dissociative electron capture by MoBr yielding Mo⁻ + Br in the gas phase was studied in B2GP-PLYP-D3(BJ)//ωB97X-D3(BJ) (remark: not checked against measurements; includes a large, rough spin-orbit shift), where its thermochemical threshold energy at 0 K equals 2.75 eV. Within PBE0-D3(BJ)//ωB97X-D3(BJ), dissociative ionization of gaseous WCl₃(OH) to WCl₃⁺ + OH + 2e⁻ by electron impact (remark: not checked against measurements; a ground state's spin is unsure) is found to have a thermochemical threshold energy at 0 K of 12.31 eV.